First-principles data

According to r2SCAN, barium zinc oxide (space group Cmcm) (biaxial ε_∥ = +1%, (010) plane) has a d_max from O to its first coordination shell of 2.020 Å and a relative change in the (010) interplanar spacing of -0.691 %. According to r2SCAN, silicon(IV) oxide (space group Ibam) has a d_max from O to its first coordination shell of 1.622 Å. According to r2SCAN, Ba2Bi2O2S3 (space group C2/m) (-0.75% biaxial strain in the (100) plane) has a d_max from O to its first coordination shell of 2.065 Å and a relative change in the (100) interplanar spacing of 0.533 %. According to HSE06, high-pressure clinoenstatite (magnesium metasilicate) (space group C2/c) (biaxial ε_∥ = -1.5%, (001) plane) has a d_max from O to its first coordination shell of 1.676 Å and a relative change in the (001) interplanar spacing of 0.535 %. At the r2SCAN level, fergusonite lutetium orthotantalate (space group C2/c) (biaxial ε_∥ = -0.8%, (001) plane) shows a d_max from O to its first coordination shell of 1.948 Å and a relative change in the (001) interplanar spacing of 0.703 %. At the r2SCAN level, Sc4TiO8 (space group C2/m) (biaxial ε_∥ = +1.5%, (010) plane) shows a d_max from O to its first coordination shell of 2.405 Å and a relative change in the (010) interplanar spacing of -0.673 %. According to r2SCAN, beta-gallia (space group C2/m) (uniaxial [010] strain of +2%) has a d_max from O to its first coordination shell of 2.103 Å and a mean transverse strain ε_trans of -0.544 %. At the r2SCAN level, tantalum(V) oxide (space group Pmmn) (biaxial ε_∥ = -1.6%, (100) plane) shows a d_max from O to its first coordination shell of 2.172 Å and a relative change in the (100) interplanar spacing of 1.225 %. According to r2SCAN, Ba2Nb2O7 (space group C2/m) (+3% uniaxial strain along [010]) has a d_max from O to its first coordination shell of 1.931 Å and a mean transverse strain ε_trans of -1.171 %. At the HSE06 level, Lu3CuO6 (space group P-1) (uniaxial [100] strain of +1%) shows a d_max from O to its first coordination shell of 2.259 Å and a mean transverse strain ε_trans of -0.311 %. According to r2SCAN+D3(BJ), C4O6 (space group P21/c) (at 2 GPa) has a d_max from O to its first coordination shell of 1.385 Å and a relative volume variation of -9.219 %. At the r2SCAN level, magnesium orthovanadate (space group Cmce) (biaxial ε_∥ = +0.5%, (100) plane) shows a d_max from O to its first coordination shell of 1.796 Å and a relative change in the (100) interplanar spacing of -0.336 %.